Calculated properties

a-InGaZnO4 at a low density of 4.75 g/cm³, Ga atom (bonded to 4 O; 3.33 Å from the defect) at an O vacancy (charge +2; the missing O was bonded to 1 In, 1 Ga and 1 Zn; nearest metals Zn at 1.9 Å, In at 2.2 Å, Ga at 2.5 Å, Ga at 3.2 Å and Ga at 3.3 Å) by r2SCAN (remark: not checked against measurements; a learned potential made the glass; without the cell's charged background, about 0.2 eV higher per unit of positive charge; with the core hole its sign may differ) => initial-state Ga 1s binding-energy shift (relative to its element's mean in the defect-free film) 0.30 eV, initial-state Ga 1s binding-energy shift (relative to the same atom without the defect) 0.32 eV